First-principles data

## InGaZnO$_4$ quenched into the amorphous state at 3 K ps⁻¹, In atom (with a share of the trapped electrons; neighbours O at 2.13, 2.15, 2.19 and 2.33 Å; nearest metal Ga at 2.73 Å; 4.96 Å from the defect) at an O vacancy holding one H (charge -1; as H on metal; the missing O was bonded to 3 Ga; nearest metals Ga at 1.9 Å, Ga at 2.4 Å, Ga at 2.5 Å, Ga at 2.7 Å and Zn at 3.4 Å)
DFT (r2SCAN) results
remark: a learned potential made the glass; it may ionize in a larger cell; metals trap two of the electrons, and in HSE06 such forms are almost never as stable as charge +1
gain of s electrons in the atom's sphere (relative to the same atom without the defect): 0.10